## iron nickel germanide (Fe$_6$NiGe) (P4/mmm, no. 123)
PET-OMat-S (machine-learned potential) results
remark: doubtful: it relaxed to a cell whose proportions differ from the given one's by over 8%; without LO-TO splitting
highest-frequency Γ mode without LO–TO splitting: 295 cm⁻¹

## NbPd$_2$ intermetallic (Immm, no. 71)
LDA results
density of states N(E) averaged over approximately E$_F$ ± 0.2 eV: 0.629 states/eV per atom
Fermi velocity averaged over the Fermi surface: 5.394 10⁵ m/s

## Ba2Cu4Sn3Bi (P-4m2), +1% biaxial strain in the (100) plane
PET-MAD-S 1.6 (machine-learned potential) results
strain energy per atom: 1.392 meV/atom
avg. in-plane stress (+ = tension): 0.917 GPa

## gamma-lead tetragermanate, +3.6% strain along the [100] axis, no transverse cell relaxation
GW (G0W0@r2SCAN) results
calculated lowest direct bandgap: 5.417 eV